## ZrIrAs (Pnma)
r²SCAN results
elastic shear modulus: 89 GPa
tensile modulus: 233 GPa

## PtGa26As27 (F-43m)
r²SCAN results
elastic shear modulus: 39 GPa
tensile modulus: 99 GPa

## LiNb2O5 (Cmcm)
r²SCAN results
elastic shear modulus: 50 GPa
tensile modulus: 134 GPa

## α-magnesium sesquicarbide
r²SCAN results
elastic shear modulus: 49 GPa
tensile modulus: 127 GPa

## ordered Hf0.875Zr0.125O2 (P-1)
r²SCAN+rVV10 results
elastic shear modulus: 103 GPa
tensile modulus: 262 GPa

## Ni3O4 (Cmmm)
r²SCAN+U+rVV10 results
elastic shear modulus: 90 GPa
tensile modulus: 230 GPa

## LaAg3S3 (R-3)
r²SCAN results
elastic shear modulus: 22 GPa
tensile modulus: 58 GPa

## Ti3SnN (Pm-3m)
r²SCAN results
elastic shear modulus: 75 GPa
tensile modulus: 193 GPa

## SnSbSe2Cl (Pnma)
r²SCAN+rVV10 results
elastic shear modulus: 9 GPa
tensile modulus: 24 GPa

## Ca16Cr15AsO48 (P-1)
r²SCAN+U results
elastic shear modulus: 107 GPa
tensile modulus: 271 GPa

## Sr3In11 (Immm)
r²SCAN+rVV10 results
elastic shear modulus: 14 GPa
tensile modulus: 38 GPa

## LiSr3Pd (Pnma)
r²SCAN results
elastic shear modulus: 6 GPa
tensile modulus: 15 GPa